Computed values

* InAlGa2S6 (indium aluminum gallium sulfide) (Cm), -1.5% uniaxial strain along [010]: HSE06@PBE theoretical energy band gap 2.51 eV
* Pb3GeO4 (Cm): rev-vdW-DF2 average volume per atom 19.3 Å3/atom
* TiSSe (P3m1): PBE+D3(BJ) bulk elastic modulus 42 GPa
* w-BN (P63mc): hybrid DFT (HSE06) theoretical energy band gap 6.58 eV; vs experimental value: BN (h-BN, P63/mmc): band gap 6.1 eV
* W7Mo intermetallic (C2/m), +1.6% uniaxial strain along [010]: SevenNet-l3i5 (machine-learned potential) average volume per atom 16.2 Å3/atom
* CrF2 (P21/c), +2.4% biaxial strain in the (100) plane, other dimensions held: r2SCAN0 theoretical energy band gap 5.13 eV
* Na2LiCr4O8 (sodium lithium chromium oxide) (Pmmn): PBE+U magnetization M 0.73 μB per atom
* Pb3Ge5 (lead germanide) (Pm): DFT (r2SCAN) mean distance d_avg of the 4 nearest atoms from the Pb site 2.977 angstrom
* Li7VAs4 (lithium vanadium arsenide) (C2/c), +1.2% shear strain between [100] and [010]: DFT-PBEsol theoretical direct band gap 1.009 eV
* GeTiO4 (Cmmm): PET-MAD-S 1.6 (machine-learned potential) G_H 133.3 GPa, polycrystalline Young's modulus (Hill) 334.5 GPa, Poisson's ratio ν_H in the Hill approximation 0.255, v_L (polycrystal) 8.855 km s⁻¹, transverse elastic wave velocity in the polycrystal 5.080 km s⁻¹, Debye temperature from elastic constants 782.8 K
* Zn2GaAl3O8 (zinc gallium aluminum oxide) (Cm), -2% uniaxial strain along [001]: DFT-PBE theoretical direct band gap 2.174 eV
* V2NbN3 (vanadium niobium nitride) (P-3m1): SevenNet-l3i5 (machine-learned potential) average volume per atom 9.4 Å3/atom
* AlZr intermetallic (P-6m2): DFT-PBEsol (remark: doubtful) average v_F 3.614 10⁵ m/s
* ScGaAs2 (scandium gallium arsenide) (P3m1), at 4 GPa: PET-MAD-S 1.6 (machine-learned potential) average volume per atom 24.2 Å3/atom
* PdPtTe2 (P-3m1), +2.4% uniaxial strain along [1-100]: PET-OMAD-S (machine-learned potential) energy relative to the unstrained structure 2.088 meV atom⁻¹, stress along the uniaxial loading direction (positive for tension) 1.444 GPa
* In2Ga2P2SbAs (Pm), Pm order with 46% unlike pairs: DFT (r2SCAN) average volume per atom 25.6 Å3/atom
* SnGeSi2O8 (Imm2), +1.5% uniaxial strain along [010]: rSCAN hole conductivity effective mass (directional harmonic mean) 1.414 m₀
* MgTiO3 (magnesium titanium oxide) (R3m): PBEsol+U hole conductivity effective mass (directional harmonic mean) 1.460 m₀
* GaB4P5 (Cm): DFT-PBE smallest first-neighbour distance of boron 1.961 angstrom, first-shell B bond distance (max.) 2.029 angstrom
* SnZnO2 (Pm), at 16 GPa: HSE06+D3(BJ) theoretical energy band gap 0.00 eV
* RuRh intermetallic (R-3m): DFT-PBEsol average volume per atom 13.4 Å3/atom
* rutile FeF2 (P42/mnm), +2.25% shear strain between [110] and [001]: hybrid DFT (HSE06) (remark: doubtful: the step to a band edge, which was taken from another method's bands, may not hold here) theoretical energy band gap 3.57 eV
* face-centered cubic Pd: DFT-PBE bulk elastic modulus 172 GPa; vs experimental value: bulk modulus 181 GPa (fcc, 298 K)
* anatase-type SnO2: DFT-PBE (remark: doubtful) cell parameter along the c axis 10.38 angstrom